tetragonal BaO₂, +4.5% shear strain between [110] and [001] / DFT (r2SCAN) (remark: doubtful) / distance from barium to the closest atom in its first coordination shell: 2.685 angstrom